Computed values

## Au2MgScSi2 in P-6m2, no. 187, neutral vacancy on the silicon sublattice, 24-atom cell, μ_i = μ_i(pure element)
DFT (PBEsol) results
formation energy: 2.0 eV

## Pb8STe7 in P-1, no. 2, neutral tellurium-on-lead antisite (site 4 of 4), 32-atom cell, μ_i = μ_i(pure element)
optB86b-vdW results
remark: doubtful: it includes the strain energy of another functional's geometry
formation energy: 1.9 eV

## AlSi5Sr4Zn2 in P-6m2, no. 187, neutral vacancy on the silicon sublattice (site 2 of 4), 36-atom cell, μ_i = μ_i(pure element)
PET-MAD-S 1.6 (machine-learned potential) results
formation energy: -0.1 eV

## Pd3PtSi4Sr2 in C222, no. 21, neutral vacancy on the palladium sublattice (4-fold site), 30-atom cell, μ_i = μ_i(pure element)
MACE-MPA-0 (machine-learned potential) results
formation energy: 1.8 eV

## AgPd3Zn in C2/m, no. 12, neutral interstitial carbon, 30-atom cell, μ_i = μ_i(pure element)
hybrid DFT (HSE06) results
remark: doubtful: it includes the strain energy of another functional's geometry
formation energy: 2.0 eV

## In2S5 in Cc, no. 9, neutral sulfur interstitial, in the indium-rich limit, using a cell of 28 atoms
PBEsol+D3(BJ) results
remark: doubtful: it includes the strain energy of another functional's geometry
formation energy: 1.4 eV

## Al2CuYZn in I4mm, no. 107, neutral aluminum-on-yttrium antisite, 25-atom cell, μ_i = μ_i(pure element)
DFT (r2SCAN) results
formation energy: 3.4 eV

## AgO3Ru in Pmmm, no. 47, neutral interstitial hydrogen, 30-atom cell, μ_i = μ_i(pure element)
DFT (PBEsol) results
formation energy: -0.2 eV

## C2HfNTi2 in I4mm, no. 107, neutral interstitial hydrogen, 30-atom cell, μ_i = μ_i(pure element)
DFT (PBEsol) results
formation energy: 1.0 eV

## AgIn2Mg9 in P4/mmm, no. 123, neutral silver-on-indium antisite, 48-atom cell, μ_i = μ_i(pure element)
mBEEF results
remark: doubtful: it includes the strain energy of another functional's geometry
formation energy: 0.0 eV

## Y10Ga3As3 in P-62m, neutral As vacancy, 32-atom cell, from the pure elements
r2SCAN+D3(BJ) results
formation energy: 4.8 eV

## C3Ge7Si2 in Cm, no. 8, neutral silicon-on-germanium antisite (site 4 of 7), 36-atom cell, μ_i = μ_i(pure element)
vdW-DF3-opt2 results
remark: doubtful: it includes the strain energy of another functional's geometry
formation energy: -0.6 eV

## CoMoP in Pnma, no. 62, neutral vacancy on the molybdenum sublattice, 24-atom cell, μ_i = μ_i(pure element)
SCAN+rVV10 results
remark: doubtful: it includes the strain energy of another functional's geometry
formation energy: 1.0 eV

## P3Te4Y8Zn in R-3m, no. 166, neutral phosphorus interstitial, 32-atom cell, μ_i = μ_i(pure element)
DFT (r2SCAN) results
formation energy: -1.1 eV

## HgZn4S5 in I-4, neutral Hg-on-S antisite (next to 4 Zn), 30-atom cell, from the pure elements
hybrid DFT (HSE06) results
remark: doubtful: it includes the strain energy of another functional's geometry
formation energy: 5.5 eV

## GeRhTe3, neutral germanium-on-tellurium antisite in a sheet, 30-atom cell, μ_i = μ_i(pure element)
hybrid DFT (HSE06) results
remark: doubtful: it includes the strain energy of another functional's geometry
formation energy: 1.0 eV